r²SCAN run on tetragonal PtGe3Se3Te [P4/mmm], under uniaxial strain of +2% in the [110] direction finished: theoretical E_gap = 0.00 eV
SevenNet-0 (machine-learned potential) run on monoclinic Ru3PdSiGe3 [Pm] finished: lowest zone-center optical phonon frequency (negative if imaginary) = 52.67 1/cm